Calculated properties

| Compound | Space group | Case | Theory | Remark | Result |
|---|---|---|---|---|---|
| lithium hydrosulfide | Pmc2_1, no. 26 | - | TASK | - | me* 0.57 m₀ |
| InLaAu2Zn2 | C2/m, no. 12 | - | HISS | - | density of electronic states g(E) within roughly 0.2 eV on either side of the Fermi level 0.445 states/eV per atom |
| Pt2NiAl3 | P-4m2, no. 115 | pressure: 12 GPa | HSE06 | - | density of electronic states g(E) within roughly 0.2 eV on either side of the Fermi level 0.338 states/eV per atom |
| Co3Ge2S2 | R-3m, no. 166 | - | PET-OMat-S (machine-learned potential) | - | Voigt–Reuss–Hill shear modulus 64.04 GPa; VRH-averaged elastic modulus E 160.3 GPa; elastic tensor component C11 183.9 GPa; elastic tensor component C12 68.16 GPa; elastic tensor component C13 63.85 GPa; elastic tensor component C33 210.1 GPa |
| AsI2 | P-1 | - | PBEsol+D3 | - | calculated electronic band gap 0.5 eV |
| Ta2NbRu3 | P4/mmm | - | PBEsol | - | average volume per atom 16 A^3/atom |
| Nb6GaSn | Pm-3, no. 200 | - | r²SCAN | - | theoretical density 8.648 g/cm^3; average nearest-neighbor distance 2.637 Å; cell parameter a 5.232 Å; avg. NN distance at the Sn site (12 neighbors) 2.942 Å |
| Nb2SbO7F | Cmmm, no. 65 | under biaxial strain of +1.5% in the (001) plane | SevenNet-l3i5 (machine-learned potential) | - | energy difference ΔE with respect to the unstrained lattice 8.420 meV per atom; average in-plane stress (σxx + σyy)/2 (tensile > 0) 6.852 GPa |
| La2GeCl2 | R-3m, no. 166 | - | vdW-DF-C09 | doubtful: the gap is so narrow that the bands may be inverted | me* 0.27 m₀ |
| Hf2GaC | R3m | at 6 GPa | r2SCAN+SOC | - | mean carrier speed at the Fermi energy 6.299 10⁵ m/s |
| NpAlGa | P6/mmm | +3.6% biaxial strain in the (0001) plane | PBEsol | - | net spin moment 1.2 Bohr magnetons per atom |
| V2TiSi2C5 | P3m1, no. 156 | - | PET-OMat-S (machine-learned potential) | - | lowest ω_opt(Γ) (< 0 if imaginary) 64.28 cm^-1 |
| Ba3ZnAlSn2 | Imm2, no. 44 | - | r2SCAN+D3(BJ)-ATM+SOC | - | average volume per atom 35 A^3/atom |
| SrPtH4 | Immm | - | HISS | - | lowest ω_opt(Γ) (< 0 if imaginary) 92.12 cm^-1 |
| Al7P6Sb | Cm | +0.75% uniaxial strain along [010] | PET-OMat-S (machine-learned potential) | - | average volume per atom 22 A^3/atom |
| Ag9Cu | C2/m | - | PET-OMat-S (machine-learned potential) | - | bulk modulus 90 GPa |
| CePt2Zn3 | P6/mmm, no. 191 | - | r²SCAN | - | calculated electronic band gap 0.0 eV |
| GePBr | P6_3mc, no. 186 | pressure: 3 GPa | CHGNet 0.3.0+D3(BJ) (machine-learned potential) | - | lowest ω_opt(Γ) (< 0 if imaginary) 16.97 cm^-1 |
| FeZn2Al6 | P-62m, no. 189 | under biaxial strain of -0.5% in the (0001) plane | PBEsol | - | density of electronic states g(E) within roughly 0.2 eV on either side of the Fermi level 0.424 states/eV per atom; energy difference ΔE with respect to the unstrained lattice 0.530 meV per atom; average in-plane stress (σxx + σyy)/2 (tensile > 0) -1.021 GPa |
| ScRuAl5 | P4/mmm, no. 123 | - | PET-OMat-S (machine-learned potential) | - | elastic tensor component C44 74.32 GPa; Poisson's ratio (Hill) 0.247; longitudinal sound speed in the polycrystalline material 6.805 km s⁻¹; polycrystalline transverse sound velocity 3.947 km s⁻¹; elastic Debye temperature θD 505.0 K |
| K2AgCl | Cmcm, no. 63 | - | LDA | - | average volume per atom 30 A^3/atom |
| FePt7Si2 | I4/mmm, no. 139 | - | PBEsol | - | net spin moment 0.4 Bohr magnetons per atom |
| NaLiV2S4 | P-3m1, no. 164 | with the lattice vectors of NaLiTa2S4 | HSE06 | - | bulk modulus 57 GPa |
| Zn4SSe3 | Pc | - | CAM-B3LYP | - | calculated electronic band gap 5.2 eV |